Computed values

bixbyite In2O3 (Ia-3), Mg on In's site next to Mo on In's site, charge +1, spin 1/2, on the In site with 6 O at a mean 2.18 Å and the In site with 6 O at a mean 2.19 Å, about C1 symmetry, nucleus: In with 6 O at 2.10 to 2.39 Å, 3.39 Å from the atom with the most spin by hybrid DFT (HSE06) -> C_Q(¹¹⁵In) -102 MHz, asymmetry parameter η 0.72, N↑ − N↓ in the atom's Voronoi cell 0.002 electrons, s contribution to the site's PAW-sphere spin magnetisation 0.002 electrons, p-orbital spin population in the atom's PAW sphere 0.001 electrons